We ran r2SCAN on the In_Zn defect in tetragonal intermetallic Sc₄Co₃Zn (space group P4/mmm) (1 in 4) (remark: doubtful: two programs disagree under PBEsol) and found that its total spin moment per cell is 3.83 Bohr magnetons.